Computed values

BeZnI4 (C2, no. 5), Te substitutional on I (Te_I), 1 in every 24 substituted
functional: HISS
calculated gap between filled and empty levels: 2.190 eV
net spin moment of the cell: 1 μB
largest spin moment on one atom: 0.405 μB

HMnNiO3 (Cmc21, no. 36), Au substitutional on Mn (Au_Mn), 1 in every 4 substituted
functional: GW (G₀W₀@r2SCAN)
calculated widest gap near the Fermi level: 3.062 eV
calculated gap between filled and empty levels: 3.062 eV

Tb2Pd2In (P4/mbm), (100) surface, 3.8 Å film
functional: DFT-r2SCAN
remark: doubtful: the cell isn't fully relaxed
surface energy: 1.22 J/m²

Pb7SnSe3Te5 (P1, no. 1), In substitutional on Pb (In_Pb) (site 2 of 7), 1 in every 14 substituted
functional: DFT-HSE06
remark: doubtful: it includes the strain energy of another functional's geometry
substitution energy: 0.63 eV

BeHg2ZnSeTe3 (Pm, no. 6)
functional: DFT-PBEsol
transverse speed of sound in a polycrystal: 1.712 km/s
elastic Debye temperature: 188.1 K

sodium gallate, slab model of the (010) surface, ca. 7 Å thick, outermost sodium exchanged for copper
functional: DFT-HSE06
calculated smallest direct gap: 3.256 eV

BaAu5 (10-10) (P6/mmm, no. 191), 4.0 Å thick film
functional: DFT-PBEsol
surface energy: 1.12 J/m²

Ca2RhGeSn (C2/m), (010) surface, 6.6 Å film
functional: DFT-r2SCAN
mean distance to the nearest neighbour: 2.697 Å
distance between the film's outermost nuclei: 5.149 Å
shortest distance between two atoms: 2.356 Å

Co2PtTe6 (11-20) (P-31m, no. 162), 13.4 Å thick film
functional: EV93
work function: 4.64 eV

CsInVCl6 (P312, no. 149), neutral vanadium self-interstitial, 27 atoms per supercell
functional: DFT (LDA)
remark: not the ground state; doubtful: the moment doesn't fit the electron count, so bands are partly filled on this k-mesh
calculated widest gap near the Fermi level: 0.451 eV
calculated gap between filled and empty levels: 0.000 eV

KNaLaNbO5 (1 0 0) (P4/nmm, no. 129), 8.6 Å thick film
functional: DFT-HSE06
calculated band gap: 4.09 eV

Co2PdNi (P-6m2, no. 187)
functional: DFT-PBEsol
bulk modulus: 221 GPa

Pd3Ag (Cmmm, no. 65), neutral N at an interstitial site (N_i), in the silver-rich limit, using a cell of 32 atoms
functional: DFT-PBEsol
formation energy: 1.18 eV

AgSn2Bi (P21/m, no. 11)
functional: DFT-PBEsol
density of states within about 0.2 eV of the Fermi level: 0.461 states/eV per atom
shear modulus (Hill average): 9.37 GPa
Young's modulus (Hill average): 26.78 GPa
Poisson's ratio (Hill average): 0.430
longitudinal speed of sound in a polycrystal: 2.875 km/s
transverse speed of sound in a polycrystal: 1.009 km/s

LaMnAl3 (Pm-3m)
functional: DFT-r2SCAN
density of states within about 0.4 eV of the Fermi level: 0.337 states/eV per atom
shear modulus (Hill average): 61.13 GPa
Young's modulus (Hill average): 149.8 GPa
elastic constant C11: 243.9 GPa
elastic constant C12: 14.32 GPa
elastic constant C44: 38.97 GPa

W3Mo (C2/m), Pb substituting for Mo, 1 in 8
functional: HSEsol
density of states within about 0.4 eV of the Fermi level: 0.327 states/eV per atom

Ti2FePdSb2 (I-42d)
functional: BEEF-vdW
mean electron effective mass: 1.57 electron masses

MoTaS2Se2 (P-6m2, no. 187), neutral Ta self-interstitial (Ta_i), 24-atom supercell, referenced to the pure elements
functional: rev-vdW-DF2
formation energy: 0.40 eV

TiTaWMo (F-43m, no. 216), Re substitutional on Mo (Re_Mo), 1 in every 8 substituted
functional: DFT-HSE06
substitution energy: -0.96 eV

ordered W1.5Mo1.5Al (Pmm2, no. 25), Hf substitutional on W (Hf_W) (site 1 of 2), 1 in every 12 substituted
functional: BEEF-vdW
remark: doubtful: it includes the strain energy of another functional's geometry
substitution energy: -0.13 eV

Mn13Si3 (Pm-3m)
functional: OFR2
density of states within about 0.4 eV of the Fermi level: 0.960 states/eV per atom
spin polarisation near the Fermi level: 46.57 %
largest spin moment on one atom: 2.249 μB

bismuth telluride (R3m, no. 160)
functional: r2SCAN+D3(BJ)
mean electron effective mass: 0.12 electron masses
measured: Bi2Te3 (tetradymite, R-3m): electron mass = 0.58 m_e (density-of-states)

LiNbO3-type MgTiO3 (R3c)
functional: DFT-r2SCAN
median energy of the optical transitions: 6.985 eV

Mg3La3Pd2In (10-10) (P-62m, no. 189), 13.0 Å thick film
functional: DFT-PBEsol
surface energy: 1.05 J/m²

LiCaCoH6 (1 1 0) (F-43m, no. 216), 7.1 Å thick film
functional: DFT-HSE06
ionization potential: 6.70 eV

La2AsTe (11-20) (R-3m, no. 166), 11.0 Å thick film
functional: DFT-r2SCAN
work function: 2.70 eV

copper germanium sulfide (1 1 0) (Cmc21, no. 36), 11.1 Å thick film
functional: DFT (LDA)
remark: doubtful: it includes the strain energy of another functional's geometry
surface energy: 0.56 J/m²

ordered Sn0.125Si0.875C (Fmm2, no. 42)
functional: PET-OMat-S (machine-learned potential)
bulk modulus: 192 GPa

ordered In0.5Ga0.5S (0 0 1) (C2/c, no. 15), 11.9 Å thick film
functional: r2SCAN+SOC
ionization potential: 5.10 eV

Ca3STe2 (P63/mmc, no. 194)
functional: DFT-HSE06
lattice constant a: 4.294 Å
lattice constant c: 22.07 Å

ordered InP0.5Sb0.5 (Amm2, no. 38)
functional: DFT-HSE06
density of states within about 0.4 eV of the Fermi level: 0.328 states/eV per atom

Pb5CdSe3Te3 (P1, no. 1), neutral Pb vacancy (V_Pb) (next to 1 Se and 5 Te), 24-atom supercell, referenced to the pure elements
functional: PET-OMat-S (machine-learned potential)
formation energy: 1.72 eV